Compound & System & Theory & WBI(Zn–S_leaving) & q$_{IAO}$(central Zn) [e] & Intrinsic atomic orbital (IAO) charge of the departing sulfur [e] \\
\hline
fourth transition state in the aqueous oxidation of the Zn-S bond of Zn(OH)(H2O)2-SH (a cluster model of ZnS) by Br2 & 3 further explicit waters, etchant at 1 mol/L, multistep oxidation; at this point: Zn-S breaks & ωB97M-V/SMD//B3LYP-D4 & 0.06 & 1.48 & -0.63 \\